Computed values

Compound, Case, Method, Remark, Result
non-crystalline In–Ga–Zn oxide with [In]:[Ga]:[Zn] = 1:4:1, "O atom (bonded to 1 In and 2 Ga at 1.81 to 2.20 Å), no defects, quench #4", r2SCAN meta-GGA, "such values missed their lab check; a learned potential made the glass; the sign means little, as η is near 1", quadrupole coupling C_Q of ¹⁷O -4.79 MHz; field-gradient asymmetry η 0.97
amorphous In-Zn oxide (In:Zn = 1:5), "O atom (bonded to 2 In and 2 Zn; 3.79 Å from the defect) at an O vacancy (charge 0; the missing O was bonded to 1 In and 3 Zn; nearest metals Zn at 1.5 Å, Zn at 2.0 Å, Zn at 2.4 Å, In at 2.5 Å and Zn at 3.1 Å)", LAK on r²SCAN geometries, such values missed their lab check; a learned potential made the glass, quadrupole coupling C_Q of ¹⁷O 2.00 MHz
amorphous In-Ga oxide (In:Ga = 1:1), "O atom (bonded to 3 In and 1 Ga; 3.17 Å from the defect) at interstitial H (charge -1; as H on metal; nearest metals In at 1.8 Å, In at 2.1 Å, Ga at 2.7 Å, In at 3.2 Å and Ga at 3.4 Å)", LAK on r²SCAN geometries, such values missed their lab check; a learned potential made the glass; usually not the lowest form at this charge; includes a lasting rearrangement of the glass, quadrupole coupling C_Q of ¹⁷O 2.26 MHz
a-Ga-Zn-O (cation ratio Ga:Zn = 2:1), "O atom (bonded to 2 Ga and 2 Zn; 3.57 Å from the defect) at an O vacancy holding one H (charge +1; as H on metal; the missing O was bonded to 2 Ga and 2 Zn; nearest metals Ga at 2.2 Å, Zn at 2.4 Å, Ga at 2.4 Å, Zn at 2.6 Å and Ga at 3.5 Å)", HSE06 on r²SCAN geometries, such values missed their lab check; a learned potential made the glass, quadrupole coupling C_Q of ¹⁷O -3.00 MHz